Computed values

With DFT (r2SCAN), we obtain for CaBa₃N₂O (P4/mmm) a volume per atom of 25 A^3/atom.
Calculations on Al₅In₂Sb₄As₃ (R3m) (P = 3 GPa) with hybrid DFT (HSE06) yield an a-axis length of 4.236 Å, a unit-cell edge length c of 72.52 Å, a crystallographic density D_x of 4.758 g cm⁻³, a mean NN distance of 2.530 Å, a smallest first-neighbour distance of antimony of 2.607 Å and a d_max from Sb to its first coordination shell of 2.778 Å.
Calculations on Hg4CdSeTe4 (R3m) with vdW-DF-cx yield a volume per atom of 34 A^3/atom.
With hybrid DFT (HSE06), we obtain for VS (vanadium monosulfide) (P6̄m2) a density of states within about 0.2 eV of the Fermi energy of 0.589 states/eV per atom and a ⟨v_F⟩ of 4.384 10⁵ m/s.
With EV93, we obtain for ordered LiSn₀.₅Ge₀.₅SeS (Fmm2) an average electron effective mass of 0.72 mₑ.
With EDIP (force field), we obtain for lonsdaleite silicon (-0.75% (0001) biaxial strain) a frequency of the lowest Γ-point optical mode (negative values denote imaginary frequencies) of 188.3 cm-1.
Calculations on GeSiO4 (Cmmm) (at 6 GPa) with DFT-PBEsol yield a frequency of the lowest Γ-point optical mode (negative values denote imaginary frequencies) of 163.6 cm-1, an average κ_L at 300 K of 59.49 W/(m K) and an average κ_L at 300 K (isotopically pure) of 62.84 W/(m K).
With PET-OMAD-S (machine-learned potential), we obtain for ordered In₀.₅Ga₀.₂₅Al₀.₂₅P₀.₇₅Sb₀.₂₅ (Cm) (-2% (001) biaxial strain) (remark: without LO-TO splitting) a top zone-centre optical mode of 394 cm-1.
With DD-RSH-CAM, we obtain for half-Heusler ZrNiGe (F-43m) (+3% biaxial strain in the (001) plane) a calculated smallest direct gap of 0.804 eV.
With DFT (LDA), we obtain for ordered Zr₁.₅Ti₁.₅Te₂ (Amm2) (under uniaxial strain of +2% in the [100] direction, other dimensions fixed) (remark: doubtful) a density of states within about 0.2 eV of the Fermi energy of 0.684 states/eV per atom.
With EAM (force field), we obtain for CoCu₂Ni intermetallic (C2/m) a volume per atom of 11 A^3/atom.
With DFT-PBEsol, we obtain for MgRuPdIn (F-43m) (-0.8% biaxial strain in the (111) plane) (remark: without LO-TO splitting) a top zone-centre optical mode of 288 cm-1.
Calculations on ordered Hf₁.₅ZrTi₀.₅Sn (Fmmm) with PET-OMat-S (machine-learned potential) yield a volume per atom of 21 A^3/atom.
Calculations on RbKTl2Br4 (P2/m) with hybrid DFT (HSE06) yield an enthalpy of formation of -1.5 eV atom⁻¹.
With r2SCAN+D4, we obtain for CaMg5N4 (C2) a static relative permittivity of 14.
With rev-vdW-DF2, we obtain for ordered CdS₀.₂₅Se₀.₅Te₀.₂₅ (R3m) (remark: without LO-TO splitting) a top zone-centre optical mode of 259 cm-1.
With PET-OMat-S (machine-learned potential), we obtain for ScTiMn₄ intermetallic (F4̄3m) (-2% (111) biaxial strain) a frequency of the lowest Γ-point optical mode (negative values denote imaginary frequencies) of 168.9 cm-1.
With HSE06+D3(BJ), we obtain for NOF (P212121) (remark: doubtful: it relaxed to a cell whose proportions differ from the given one's by over 8%) a frequency of the lowest Γ-point optical mode (negative values denote imaginary frequencies) of 31.58 cm-1.
With hybrid DFT (HSE06), we obtain for Ta3Ni2 (I4/mmm) (remark: without LO-TO splitting) a top zone-centre optical mode of 229 cm-1.
Calculations on MoRu₂Ni intermetallic (P6̄m2) with HSEsol yield a volume per atom of 13 A^3/atom.
With DFT-PBEsol, we obtain for SnHgLi₂SeTe₃ (Cm) (under uniaxial strain of +1.6% in the [010] direction) a calculated smallest direct gap of 0.389 eV.
Calculations on Mg2LaAg2 (I4/mmm) with PET-OMat-S (machine-learned potential) yield a shear modulus (VRH average) of 9.69 GPa, an E_VRH of 27.38 GPa, an elastic modulus C11 of 54.89 GPa, an elastic modulus C12 of 53.04 GPa, an elastic modulus C13 of 44.70 GPa and an elastic modulus C33 of 76.03 GPa.
With DFT-PBEsol, we obtain for MgIn₂Te₄ (magnesium indium telluride) (P4̄2m) a directionally averaged hole effective mass (harmonic mean) of 0.279 mₑ, a shear modulus (VRH average) of 13.44 GPa, an E_VRH of 34.57 GPa, an elastic modulus C11 of 40.83 GPa and an elastic modulus C12 of 26.09 GPa.
With DFT (r2SCAN), we obtain for Ta2Nb (C2/m) a calculated VBM–CBM gap of 0.0 eV.